Computed values

Formula  Space group  System  Method  Remark  Result
ordered HfTa₀.₅Nb₀.₅Mn₂  P4/mmm, #123  periodic 1/1 multilayer  r2SCAN  doubtful: two programs disagree under PBEsol  refractive index at a wavelength of 589 nm 4.808; k (589 nm) 2.907; k (193 nm) 2.905
ordered Cd₀.₅Hg₀.₅SnSe  Pmma, #51  periodic 2/2 multilayer  SCAN  doubtful  refractive index at a wavelength of 589 nm 4.013
Ag₂BiSb (silver bismuth antimonide)  Pma2, #28  periodic 2/2 multilayer  PBEsol  doubtful  refractive index at a wavelength of 589 nm 1.896
TiGeO4  Cmmm  1 + 1 superlattice  PBEsol  doubtful: two programs disagree under PBEsol  refractive index at a wavelength of 589 nm 2.632; k (193 nm) 1.033
intermetallic LaCePt₈  P4/mmm, #123  periodic 1/1 multilayer  optPBE-vdW  doubtful  refractive index at a wavelength of 589 nm 3.526
ordered GeS₀.₅Te₀.₅  Pm, #6  -  r²SCAN+rVV10  doubtful  refractive index at a wavelength of 589 nm 4.480
Y₂BiO₂ (yttrium bismuth oxide)  I4/mmm, #139  -  r2SCAN  doubtful  refractive index at a wavelength of 589 nm 0.935; k (589 nm) 0.229
intermetallic TaVPd  P4mm, #99  periodic 1/1 multilayer  revTPSS  doubtful  refractive index at a wavelength of 589 nm 3.510